DFT results

Within r²SCAN+rVV10, RbI (100) [Fm-3m] on a Ga2AsP (100) [P-4m2] [zincblende (110)] substrate is found to have a work of separation of 0.231 J/m², a shortest distance across of 2.76 Å and an interface dipole of -0.792 eV.

Sr (0001) [P6_3/mmc] on a GeSb2Te4 (0001) [R-3m] substrate was studied in r²SCAN+rVV10 (remark: this method failed a lab check: work of separation), where its work of separation equals 1.35 J/m².

Within r²SCAN+rVV10, TiSe (10-10) [P6_3/mmc] on a BaMoO3 (110) [Pm-3m] substrate is found to have a work of separation of 1.71 J/m², a shortest distance across of 1.92 Å and a contact potential of 0.479 eV.

I41/a BaWO4(001) on Pnma CaSnO3(010) was studied in r²SCAN+rVV10, where its work of separation equals 1.45 J/m², its shortest distance across equals 2.21 Å and its interface dipole equals -0.652 eV.

Within r²SCAN+rVV10, YH2 (110) [Fm-3m] on a Cu2SnS3 (010) [Cc] substrate (remark: this method failed a lab check: work of separation) is found to have a work of separation of 2.94 J/m².

BN (111)B [F-43m] on a ZnSiO3 (100) [C2/c] substrate was studied in r²SCAN+rVV10, where its work of separation equals 2.40 J/m², its shortest distance across equals 1.48 Å and its interface dipole equals 3.12 eV.

Within r²SCAN+rVV10, Nb2Se (100) [C2/m] on an Ag2GeO3 (001) [P2_12_12_1] substrate (remark: this method failed a lab check: work of separation) is found to have a work of separation of 2.13 J/m².

Within r²SCAN+rVV10, MgGeP2 (101) [I-42d] on a BN (0001) [P6_3/mmc] substrate is found to have a work of separation of 0.355 J/m², a shortest distance across of 2.66 Å and an interface dipole of 0.980 eV.

Within r²SCAN+rVV10, Sn (110) [I4_1/amd] on a W (110) [Pm-3n] substrate, coincidence cell 2 is found to have a work of separation of 3.39 J/m², a shortest distance across of 2.70 Å and a contact potential of 0.423 eV.

Cu (111) deposited on C-ended WC (0001) (tungsten carbide structure) was studied in r²SCAN+rVV10, where its work of separation equals 4.48 J/m², its work of adhesion (at most twice the metal's surface energy) equals 3.71 J/m², its contact angle equals 0 degrees and its spacing equals 1.50 Å. Experiment gives Cu on WC a work of adhesion of 2.5 J/m² (1373 K, liquid metal, nonreactive, contact angle).

Within r²SCAN+rVV10, Mg (0001) [P6_3/mmc] on a FePd (101) [P4/mmm] substrate is found to have a work of separation of 2.57 J/m², a shortest distance across of 2.53 Å and a contact potential of -0.884 eV.

Cu3Au (100) [Pm-3m] on a HoN (100) [Fm-3m] substrate was studied in r²SCAN+rVV10 (remark: this method failed a lab check: work of separation), where its work of separation equals 1.93 J/m².

Fm-3m Cu(111) on Pmmn RuB2(100) was studied in r²SCAN+rVV10, where its work of separation equals 3.33 J/m², its shortest distance across equals 2.04 Å and its contact potential equals -0.292 eV.

GeSb2Te4 (0001) [R-3m] on a MgSe (100) [Fm-3m] substrate was studied in r²SCAN+rVV10, where its work of separation equals 0.335 J/m², its shortest distance across equals 3.23 Å and its interface dipole equals -0.0182 eV.

Within r²SCAN+rVV10, Li (100) [Im-3m] on a V2C (110) [Pbcn] substrate is found to have a work of separation of 2.42 J/m², a shortest distance across of 2.00 Å and a contact potential of -1.53 eV.

Within r²SCAN+rVV10, Cmcm Sr2Ta2O7(010) on P-4m2 Si3Ge(112) [diamond structure (110)] is found to have a work of separation of 1.16 J/m², a shortest distance across of 1.75 Å and an interface dipole of -2.49 eV.

Within r²SCAN+rVV10, ZrN (100) [Fm-3m] on an Au (100) [Fm-3m] substrate is found to have a work of separation of 2.23 J/m², a shortest distance across of 2.79 Å and a contact potential of -3.01 eV.

Within r²SCAN+rVV10, W2C (010) [Pbcn] on a SrCaSi (001) [Pnma] substrate (remark: this method failed a lab check: work of separation) is found to have a work of separation of 2.40 J/m².

Al (001) deposited on YOF (0001) (rhombohedral oxyfluoride structure) was studied in r²SCAN+rVV10 (remark: this method failed a lab check: a work of adhesion's change between two substrates), where its work of separation equals 0.330 J/m², its work of adhesion (at most twice the metal's surface energy) equals 0.326 J/m² and its contact angle equals 137 degrees.

Pt (111) [Fm-3m] on a FeAl6 (001) [Cmcm] substrate was studied in r²SCAN+rVV10, where its work of separation equals 4.89 J/m², its shortest distance across equals 2.42 Å and its contact potential equals 1.20 eV.

AlN (10-10) [P6_3mc] on a SnO2 (110) [P4_2/mnm] substrate, coincidence cell 3 was studied in r²SCAN+rVV10, where its work of separation equals 1.80 J/m², its shortest distance across equals 1.74 Å and its interface dipole equals -1.19 eV.

Pd2B (010) [Pnnm] on a HfSiO4 (110) [I4_1/amd] substrate was studied in r²SCAN+rVV10 (remark: this method failed a lab check: work of separation), where its work of separation equals 1.05 J/m².

Within r²SCAN+rVV10, P-43m Cu3NbS4(110) on Pm-3m SrTiO3(110), fit 2 is found to have a work of separation of 0.912 J/m², a shortest distance across of 1.91 Å and an interface dipole of 2.14 eV.

Au (111) [Fm-3m] on a SrSb2O6 (10-11) [P-31m] substrate was studied in r²SCAN+rVV10 (remark: this method failed a lab check: work of separation), where its work of separation equals 0.892 J/m².